Simulation summary

Compound	Space group	Case	Method	Remark	Result
unpassivated CoO(100) surface	-	ligand transfer O* + SF4 → O-SF3* + F*, which hands F to a top Co atom (originally bonded to 5 O), 1.42 nm² supercell	r2SCAN+rVV10	a surface atom is also pulled from its site	zero-point vibrational energy correction to the barrier from the adsorbed state 0.00 eV; ZPE contribution to the adsorption energy of the unreacted adsorbed state 0 eV
orthorhombic Si2N2O (disilicon dinitride oxide)	Cmc21	point defect O_N, charge -2, spin 1/2, about C1 symmetry, nucleus: Si with 2 O at 1.71 to 1.75 Å and 2 N at 1.75 to 1.81 Å, 2.83 Å from the atom with the most spin	r2SCAN on HSE06 geometries	this charge is never the stable one; the isotropic part lacks core polarization	isotropic ²⁹Si hyperfine parameter A_iso -338 MHz; axial component b of the ²⁹Si hyperfine tensor (A∥ = a + 2b) -20.3 MHz
wurtzite AlN	P63mc	S on N's site, charge +1, no free-carrier scattering, 1e20 defects/cm³, averaged over directions	r2SCAN + T-matrix and Boltzmann transport	this method missed its lab check on dopants that give free carriers; the defect's scattering is probably a little low	LTC at 300 K with the defect modelled solely by changes in interatomic force constants 226 W/mK
bare Mo(110) versus amorphous Si3N4 with 4.3 NH2 and 4.3 NH per nm²	-	initial uptake of bis(acetylacetonato)dioxomolybdenum after the inhibitor bis(dimethylamino)dimethylsilane (100 Pa; a layer with a one-molecule gap in each cell wherever it stays), precursor at 10 Pa	transition-state theory on optB88-vdW//r2SCAN+rVV10 (no better than guessing on published processes)	r2SCAN+rVV10 missed its lab check on sticking probabilities; first steps on ideal surfaces, not a film's selectivity; one patch of a glass that a learned potential made; the slab has a lower form; this approach missed its lab check on selectivity; uptake on Mo(110) may be too high; uptake on Si3N4 may be too low	log10 of the relative uptake rate on Mo(110) versus Si3N4 at 150 °C 0.1; log10 of the relative uptake rate on Mo(110) versus Si3N4 at 250 °C 0.8; log10 of the relative uptake rate on Mo(110) versus Si3N4 at 350 °C 1.7
monoclinic hafnium dioxide	-	C_O–Lu_Hf, charge state +2, 3-fold coordinated O site, C1 symmetry	HSE06 at r2SCAN's lattice	-	smallest bond length r(C–O) at the defect centre 1.363 Å
gaseous Ru(CO)2(NH3)	-	name: amminedicarbonylruthenium	binary-encounter-Bethe (BEB) theory on Hartree-Fock orbitals with an ωB97M-V threshold	not checked against measurements; Hartree-Fock's electronic state may differ from DFT's	σ_max (total electron-impact ionization) 15.2 Å²; electron energy at the ionization cross section maximum 82 eV
an O vacancy in amorphous InGaZnO4 of low density (5.24 g/cm³)	-	mean over samples	HSE06	a learned potential made the glass; not checked against measurements	long-range migration enthalpy E_m from the ground-state site, q = +2 1.71 eV
cubic W (wolfram)	Im-3m	substitutional Y on the W site at the 1/2⟨111⟩ screw dislocation, 1/2⟨111⟩ dislocation, line along ⟨111⟩, one defect every 8.2 Å along the dislocation	PBEsol	-	distance between Y and its closest neighboring atom in the bulk 2.79 Å; Löwdin charge of Y in the bulk -0.44 e
bare Si(001) slab with the (2×1) reconstruction	-	band of the antisymmetric deformation of GeH3 bonded to Ge (2 modes per cell) at the reacting site after the step GeH4(g) → GeH3* + H* (at neighbouring atoms of two dimers in one row (bare Ge and bare Ge)), 2.4 nm² surface cell	PBEsol	not checked against measurements; the product may have lower forms	infrared intensity per cell for polarization perpendicular to the surface 0.1 km/mol
gaseous MoMeF3⁺	-	doublet, cation of: trifluoro(methyl)molybdenum	ωB97X-D3(BJ)	-	zero-point energy E_ZP 1.148 eV; min. harmonic vib. freq. 50 cm⁻¹; highest harmonic frequency 3149 cm⁻¹
gaseous pyridine	-	C atom (bonded to H and 2 C; the higher in binding energy of 2 such), gas phase, single molecule	RPBE ΔSCF on r2SCAN+rVV10 geometries	-	C 1s ionization potential (IP, relative to vacuum, aligned to one experimental line) 290.90 eV; C 1s XPS peak shift in binding energy, referenced to C with 4 bonded H neighbours in CH4 vapour 0.06 eV
H-covered GaN(0001), strained by +1.5% in its plane	-	reaction H* + H* → H2(g) (recombinative desorption) at two neighbouring top atoms (Ga-H and Ga-H), 0.75 ML H coverage, 1.08 nm² surface cell	r2SCAN+rVV10	-	ZPE correction to the barrier -0.09 eV; ZPE contribution to the reaction energy, taken to the separated products -0.14 eV
CH2* + O* → CH* + OH* on Ru(10-15)	-	-	RPBE//rev-vdW-DF2	not checked against measurements	ΔE_rxn (species adsorbed separately) -0.17 eV
zincblende Ge0.5Si0.5	F-43m	point defect Ru_Si	r2SCAN	-	Bader charge of the Ru atom in charge state 0 -0.31 e; Bader charge of the Ru atom in charge state -1 -0.36 e
N on O's site in amorphous In-Ga oxide (In:Ga = 1:1)	-	at an O site originally bonded to Ga at 1.88 Å, Ga at 1.90 Å, In at 2.18 Å, Fermi level at the conduction band minimum, against ½N2 and ½O2	r2SCAN	a learned potential made the glass; not checked against measurements, and a related check on crystals missed; a single hole may be bound too weakly; one site in one model; may include the glass's own relaxation	E_form, charge state 0 4.52 eV
hexagonal wurtzite BeO	-	stress-free, single domain	r2SCAN	not checked against measurements	piezoelectric tensor component e33 0.23 C/m2; piezoelectric tensor component e31 -0.15 C/m2; piezoelectric tensor component e15 -0.03 C/m2; clamped-film piezoelectric coefficient e31,f -0.19 C/m2